SevenNet-l3i5+D3(BJ) (machine-learned potential) predicts that ordered In₀.₂Ga₀.₆Al₀.₂N (space group Cm) has a volume of 12.0 Å^3/atom.